1. SnSb3 (R-3m): r2SCAN+rVV10 density ρ 6.72 g/cc, energy above the convex hull of competing phases 4 meV atom⁻¹, cohesive energy per atom 2.97 eV/atom, DOS at the Fermi level 0.28 per eV per atom
2. Zr32ON40 (C2/m), no spin: r2SCAN density ρ 6.07 g/cc, cohesive energy per atom 7.00 eV/atom, DOS at the Fermi level 0.086 per eV per atom
3. Sc2SnO5 (Cmcm): r2SCAN density ρ 4.48 g/cc, energy above the convex hull of competing phases 38 meV atom⁻¹, cohesive energy per atom 6.26 eV/atom
4. Eu2In3Al (P3m1): r2SCAN density ρ 6.95 g/cc, energy above the convex hull of competing phases 22 meV atom⁻¹, cohesive energy per atom 3.10 eV/atom, DOS at the Fermi level 0.19 per eV per atom
5. Sr2SiS4 (Pnma): r2SCAN density ρ 2.80 g/cc, energy above the convex hull of competing phases 24 meV atom⁻¹, cohesive energy per atom 4.65 eV/atom; vs experimental value: Sr2SiS4 (monoclinic, P21/m): density = 3.23 g/cm³ (X-ray density)
6. RbLi2PS4 (I-42m): r2SCAN+rVV10 density ρ 2.43 g/cc, energy above the convex hull of competing phases 7 meV atom⁻¹, cohesive energy per atom 3.61 eV/atom
7. CaMg7Zn16As16 (C2/m): r2SCANh density ρ 5.30 g/cc, energy above the convex hull of competing phases 4 meV atom⁻¹
8. Hf3V2Ga6 (Pmmn): r2SCAN density ρ 9.54 g/cc, energy above the convex hull of competing phases 6 meV atom⁻¹, cohesive energy per atom 4.63 eV/atom, DOS at the Fermi level 0.41 per eV per atom
9. NiW23N48 (P1): r2SCANh density ρ 5.57 g/cc, energy above the convex hull of competing phases 296 meV atom⁻¹
10. Ba7ScW8O32 (I-4): B3LYP density ρ 6.12 g/cc, energy above the convex hull of competing phases 71 meV atom⁻¹
11. PrPd2In (P63/mmc): r2SCAN density ρ 9.02 g/cc, energy above the convex hull of competing phases -18 meV atom⁻¹, DOS at the Fermi level 0.51 per eV per atom
12. AgAuO2 (P21/c): r2SCAN density ρ 9.67 g/cc, energy above the convex hull of competing phases -45 meV atom⁻¹, cohesive energy per atom 3.22 eV/atom
13. RbK3Os2O6 (P-3): r2SCAN density ρ 4.22 g/cc, energy above the convex hull of competing phases 49 meV atom⁻¹, cohesive energy per atom 4.48 eV/atom
14. Ti3Te4 (C2/m): r2SCAN density ρ 6.19 g/cc, energy above the convex hull of competing phases -21 meV atom⁻¹, cohesive energy per atom 4.17 eV/atom, DOS at the Fermi level 0.51 per eV per atom
15. Mg2Zr (I4/mmm): r2SCAN density ρ 3.48 g/cc, energy above the convex hull of competing phases 13 meV atom⁻¹, DOS at the Fermi level 0.35 per eV per atom
16. MnP4O11 (P-1): r2SCAN+U density ρ 2.82 g/cc, energy above the convex hull of competing phases 5 meV atom⁻¹
17. TbNiAl (P-62m): r2SCAN density ρ 7.53 g/cc, energy above the convex hull of competing phases 6 meV atom⁻¹, DOS at the Fermi level 0.76 per eV per atom
18. YIrGe (Pnma): r2SCAN density ρ 10.49 g/cc, energy above the convex hull of competing phases -34 meV atom⁻¹, cohesive energy per atom 6.06 eV/atom, DOS at the Fermi level 0.32 per eV per atom
19. CuAl7W12O48 (P1): r2SCAN density ρ 5.15 g/cc, energy above the convex hull of competing phases 28 meV atom⁻¹, cohesive energy per atom 6.32 eV/atom
20. Y2CoMnO6 (P21/c): r2SCAN density ρ 5.92 g/cc, energy above the convex hull of competing phases -8 meV atom⁻¹, cohesive energy per atom 6.18 eV/atom
21. Cs3GaSe3 (P21/c): r2SCAN+rVV10 density ρ 4.52 g/cc, energy above the convex hull of competing phases -20 meV atom⁻¹, cohesive energy per atom 3.24 eV/atom
22. Ba3Ti2O7 (I4/mmm): r2SCAN density ρ 6.01 g/cc, energy above the convex hull of competing phases 7 meV atom⁻¹, cohesive energy per atom 6.28 eV/atom
23. Sr2OTe (P4/nmm): r2SCAN+rVV10 density ρ 4.94 g/cc, energy above the convex hull of competing phases 1 meV atom⁻¹, cohesive energy per atom 4.85 eV/atom
24. Rb2Bi4Se7 (P21/m): r2SCAN+rVV10 density ρ 6.26 g/cc, energy above the convex hull of competing phases 3 meV atom⁻¹, cohesive energy per atom 3.11 eV/atom
25. Mg3Pt (P63cm): r2SCAN density ρ 5.92 g/cc, energy above the convex hull of competing phases -33 meV atom⁻¹, cohesive energy per atom 3.32 eV/atom, DOS at the Fermi level 0.46 per eV per atom
26. D023 Pd3In: r2SCAN density ρ 11.26 g/cc, energy above the convex hull of competing phases -23 meV atom⁻¹, cohesive energy per atom 4.17 eV/atom, DOS at the Fermi level 0.19 per eV per atom
27. sodium triniobate (Pmmn): r2SCAN density ρ 4.18 g/cc, energy above the convex hull of competing phases 23 meV atom⁻¹, cohesive energy per atom 6.42 eV/atom
28. HgSn2As2 (R-3m): r2SCAN+rVV10 density ρ 7.70 g/cc, energy above the convex hull of competing phases 93 meV atom⁻¹, cohesive energy per atom 2.74 eV/atom, DOS at the Fermi level 0.29 per eV per atom
29. anti-Ruddlesden-Popper Ca4Sb2O: r2SCAN+rVV10 density ρ 3.95 g/cc, energy above the convex hull of competing phases -74 meV atom⁻¹, cohesive energy per atom 4.35 eV/atom
30. BaSm2O4 (Pnma): r2SCAN density ρ 7.17 g/cc, energy above the convex hull of competing phases -27 meV atom⁻¹
31. V2Ru (I4/mmm): r2SCAN+rVV10 density ρ 8.58 g/cc, energy above the convex hull of competing phases -10 meV atom⁻¹, cohesive energy per atom 5.89 eV/atom, DOS at the Fermi level 0.67 per eV per atom
32. Ta4ZnB (P4/mcc): r2SCAN density ρ 14.72 g/cc, energy above the convex hull of competing phases 10 meV atom⁻¹, cohesive energy per atom 6.93 eV/atom, DOS at the Fermi level 0.49 per eV per atom